crystal	space group	method	volume [Å³/atom]
TlLuO2	R-3m, rhombohedral	r²SCAN+rVV10	16.4
ThSiSe	I4/mmm	r²SCAN	23.7